DFT results

* orthorhombic Ru2Rh2BeSi2 (space group Pnma): DFT (r2SCAN) rise of the highest Raman-active line for 1% of linear compression 27.1 cm⁻¹